LC-ωPBE-D3(BJ)/SMD//B3LYP-D4 run on the aqueous cleavage of the Si-N bond of SiF3-NHBH2 (a cluster model of SiBN) by HF2⁻, 3 further explicit waters, etchant at 1 mol/L, associative path (remark: this method missed its lab check; in ωB97M-V/SMD it lies below a neighboring minimum, so is no barrier from that side) finished: Gibbs energy of the second transition state relative to the separated reactants (H transfer, 25 °C) = 30.7 kJ/mol, Gibbs energy of the third transition state relative to the separated reactants (Si-O forms and Si-N breaks, 25 °C) = 26.8 kJ/mol
LC-ωPBE-D3(BJ)/SMD//B3LYP-D4 run on the aqueous cleavage of the Si-N bond of Si(NHSiH3)2(NH2)-NHSiH3 (a cluster model of silicon nitride) by F⁻ with NH4⁺, 3 further explicit waters, etchant at 1 mol/L, its parts already together, associative path (remark: this method missed its lab check; in ωB97M-V/SMD it lies below a neighboring minimum, so is no barrier from that side) finished: Gibbs energy of the second transition state relative to the separated reactants (H transfer, 25 °C) = 34.6 kJ/mol
LC-ωPBE-D3(BJ)/SMD//B3LYP-D4 run on aqueous cleavage of the Si-O bond of Si(C(CH3)3)(OH)2-OSiH3 (a cluster model of a low-k film or a silane's monolayer) by water (helped by H3PO4), 3 additional explicit water molecules, 1 M etchant, associative mechanism (remark: this method missed its lab check; in ωB97M-V/SMD it lies below a neighboring minimum, so is no barrier from that side; a structure keeps a stray imaginary mode) finished: Gibbs energy of the second transition state relative to the separated reactants (Si-O breaks and H transfer, 25 °C) = 109.8 kJ/mol
ωB97M-V/C-PCM//B3LYP-D4 run on HCl-mediated Ge–O bond scission in the SiGe model cluster GeH(SiH3)2-OH in water, associative mechanism, 3 additional explicit waters, preformed etchant complex at 1 mol/L (remark: this method missed its lab check; no saddle was found, so a constrained structure stands in for it) finished: Gibbs energy of the second transition state relative to the separated reactants (Ge-O breaks, 25 °C) = -9.1 kJ/mol
ωB97M-V/SMD//B3LYP-D4 run on the aqueous oxidation of the Si-H bond of SiH(OH)2-H by peracetic acid, 3 further explicit waters, etchant at 1 mol/L, multistep oxidation (remark: this method missed its lab check; in ωB97M-V/SMD it lies below a neighboring minimum, so is no barrier from that side) finished: Gibbs energy of the second transition state relative to the separated reactants (2 H transfers, 25 °C) = 61.7 kJ/mol
PBE0-D3(BJ)/SMD//B3LYP-D4 run on NH2O⁻-mediated Ge–Si bond scission in the SiGe model cluster Ge(SiH3)2(OH)-SiH3 in water, 3 additional explicit water molecules, 1 M etchant, associative mechanism (remark: this method missed its lab check; no saddle was found, so a constrained structure stands in for it) finished: Gibbs energy of the second transition state relative to the separated reactants (Ge-Si breaks, 25 °C) = 93.5 kJ/mol
ωB97M-V/C-PCM//B3LYP-D4 run on hydrolysis of the Si–N bond in the silicon nitride cluster model SiF3-NHSiH3 by water in aqueous solution, associative pathway in pure water, 4 extra explicit H2O (remark: this method missed its lab check; in ωB97M-V/SMD it lies below a neighboring minimum, so is no barrier from that side) finished: Gibbs energy of the second transition state relative to the separated reactants (H transfer, 25 °C) = 19.7 kJ/mol
ωB97M-V/SMD//B3LYP-D4 run on aqueous cleavage of the Si-Si bond of SiF-Si at a corner of a ten-atom cage cut from silicon and capped with H, as on a (111) face (a cluster model of silicon) by acid hydrolysis with H3O⁺, 3 additional explicit water molecules, 1 M etchant, associative mechanism (remark: this method missed its lab check; no saddle was found, so a constrained structure stands in for it; probably too high, as the hydronium must stay beside the bond) finished: Gibbs energy of the second transition state relative to the separated reactants (Si-Si breaks and H transfer, 25 °C) = 165.0 kJ/mol